According to r2SCAN on HSE06 geometries, B on Ga's site next to Sc on Ga's site in wurtzite GaN [P63mc] (charge +1, spin 1/2, about Cs symmetry, nucleus: Ga with 4 N at 1.92 to 1.96 Å, 1.96 Å from the atom with the most spin) (remark: the isotropic part lacks core polarization; in a test radical the isotropic part was over 25% off the all-electron value) has an isotropic hyperfine parameter a(⁶⁹Ga) of -96.1 MHz and a ⁶⁹Ga anisotropic hyperfine parameter b (A∥ = a + 2b) of 2.89 MHz.

According to DD-PBE0 on HSE06 geometries, a B_{Mg}-Ti_{Mg} pair in MgO [Fm-3m] (charge +1, spin 1, about C1 symmetry, nucleus: Ti with 6 O at 2.08 to 2.25 Å, part of the defect and with the most spin) (remark: transition-metal guests' couplings missed their lab check; much of the isotropic part may be the PAW potential's error; the orbital term is left out, and may be large) has a ⁴⁷Ti isotropic hyperfine coupling constant of 39.7 MHz.